Simulation summary

the reaction of AlH(C2H5)2 with H2 to form AlH2(C2H5) and C2H6 in the gas phase was studied in PBE0-D3(BJ)//ωB97X-D3(BJ), where its enthalpy change of the reaction at 298 K equals -22.3 kJ mol⁻¹.
The reaction Mg* + 2 F* + 2 Si(CH3)3(OCH3)(g) → Mg vacancy + Mg(OCH3)2(g) + 2 SiF(CH3)3(g) at a top Mg atom (originally bonded to 5 F) on MgF2(110) surface (1.58 nm² cell) was studied in ωB97M-V//r²SCAN+rVV10 (remark: r2SCAN+rVV10 missed its lab check on which materials etch), where its overall reaction energy, normalised to the number of atoms removed equals 6.26 eV.
The Hf_Al-O_N associate in AlN (charge -1, spin 1/2, about Cs symmetry, nucleus: Al with 4 N at 1.86 to 1.90 Å, 3.32 Å from the atom with the most spin, mean of 2 alike) was studied in PBEsol on HSE06 geometries, where its spin density integrated over the atom's Voronoi cell equals 0.007 electrons.
A surface O atom (bonded to H and 2 La, and to Al of the adsorbate; 0.2 Å above the adsorbate-free surface's top heavy atom) beside the adsorbed product of the step O-H* + AlCl3 → O-AlCl2* + HCl on hydroxylated hexagonal La2O3(0001), with 10.0 OH per nm² (coverage 0.83 per nm²) was studied in HSE06 ΔSCF on r²SCAN+rVV10 geometries (remark: its lab check passed, but had no case like this; one of several forms of this termination; the surface is metastable, as it has a lower form; the product may have lower forms; a little less sure, as it converged slowly), where its O 1s core-level binding energy (CLBE, from the surface's pre-adsorption vacuum level, aligned to one measured peak) equals 535.80 eV.
The reaction Sb(CH3)3(g) → Sb(CH3)2* + CH3* (dissociative adsorption; Sb(CH3)2 goes to the P atom and CH3 to the Ga atom) at two bonded surface atoms (bare Ga and bare P) on clean (110) surface of GaP (1.25 nm² cell) was studied in transition-state theory on rev-vdW-DF2//r²SCAN+rVV10 (remark: r2SCAN+rVV10 missed its lab check on barriers; a higher saddle may lie on the way), where its lg(r/s⁻¹) per vacant site for reaction from the gas phase at 400 °C and 1 Torr equals -3.7, its lg(r/s⁻¹) per vacant site for reaction from the gas phase at 550 °C and 1 Torr equals -2.8, its lg(r/s⁻¹) per vacant site for reaction from the gas phase at 700 °C and 1 Torr equals -2.1, its log10 of the rate constant (s⁻¹) for reaction from the adsorbed state at 400 °C equals 0.2, its log10 of the rate constant (s⁻¹) for reaction from the adsorbed state at 550 °C equals 2.4 and its log10 of the rate constant (s⁻¹) for reaction from the adsorbed state at 700 °C equals 3.9.
The Ba_Hf-Ti_Hf associate in m-HfO2 (charge -2) was studied in r2SCAN (remark: such values missed their lab check, which had only other elements), where its initial-state Hf 4f core-level binding energy shift relative to the pristine crystal for an atom 3.0 Å from the defect center equals -0.38 eV.
SrTiO3 in the perovskite structure with 1 Bi and 1 Sc substituting for Sr and Ti, respectively, per 8 f.u. (one quasi-random cell, stress-free) was studied in r²SCAN+rVV10 (remark: not checked against measurements), where its formation energy relative to 0.875 perovskite SrTiO3 + 0.125 perovskite BiScO3 equals 57.3 meV per formula unit.
The band of the antisymmetric C-H stretch of CH3 bonded to N (the 2nd highest in wavenumber of 3 such; 2 modes per cell) at the reacting site before the step O-H* + (O)2Hf(NEtMe)2* → (O)3Hf(NEtMe)* + HNEtMe (earlier: Hf(NEtMe)4 binds at O-H and loses NEtMe as HNEtMe, then the grafted group loses NEtMe as HNEtMe to another O-H) on a-SiO2 (4.1 OH/nm²) (1.5 nm² cell) was studied in rev-vdW-DF2 (remark: not checked against measurements; one small patch, and a learned potential made the glass), where its IR intensity per cell with the field normal to the surface equals 4.1 km/mol.